compound; symmetry; method; average distance from the Al site to its 6 nearest neighbors [angstrom]
Y₆ScAlN₈; P2/m, #10; DFT-r2SCAN; 2.266
Al₃Te₂Se₂; C2/m, #12; DFT-r2SCAN; 2.736
Na2AlFeO4; P2/m; DFT-r2SCAN; 1.953
Ag₂AlGaGeO₆; C2, #5; DFT-r2SCAN; 1.920
HfAl₃C₂N₂; C2/m, #12; DFT-r2SCAN; 2.160
Bi₂AlS₄I; C2/m, #12; DFT-PBEsol; 2.462
AlHfTi₂N₄; P2/m, #10; DFT-r2SCAN; 2.072
GdY₃Al₄O₁₂; Pm, #6; DFT-PBEsol; 1.909
Al2ZrTaN4; P2/m; DFT-r2SCAN; 2.040